Simulation summary

Compound & Case & Theory & Remark & Gain in potential energy (at 103.6 fs) [eV] & Gain in potential energy (at 145.6 fs) [eV] & Gain in potential energy (at 187.6 fs) [eV] & Gain in potential energy (at 355.6 fs) [eV] \\
\hline
Si(100)-(2×1):Cl with one Cl per dimer Si atom & one impact of a neutral 15 eV Ar atom, incident along the normal, aimed at a point 0.1 Å from the highest atom, which is Cl, on a line that passes 0.10 Å from Cl 1.9 Å above the top and 0.67 Å from Si at the top, slab at 0 K, depths below the host's highest atom, negative above it & r²SCAN molecular dynamics & one trajectory, not a mean & 9.99 & 10.28 & 8.45 & 5.93 \\